Calculated properties

B jump along Si(0)-Si(2+)-O in model A of the SiO2/Si(001) interface (entry 40, Si-Si distance 2.36 Å, Si-O-Si angle 144°) with a net charge of +1 | HSE06 (CP2K, on relaxed structures, mesh: 1) | formation energy E_f with respect to the atom in crystalline silicon and a host of the same charge 1.16 eV
P migration in the +1 charge state along Si⁴⁺-O-Si⁴⁺ in amorphous SiO2 (model A, across site 5, Si-O-Si angle 125°) | r²SCAN (VASP, relaxed, arrangements: 3, mesh: 1, repeats: 2x1x1) | formation energy E_f with respect to the atom in crystalline silicon and a host of the same charge -0.21 eV